Calculated properties

According to PET-OMAD-S (machine-learned potential), the (001) surface of rock-salt HfC (space group Fm-3m) (9.2 Å film) has a surface formation energy of 1.9 J/m2. Experiment gives HfC (phase not stated) a mean surface energy of 1.825 J/m² (1773 K, multiphase equilibrium).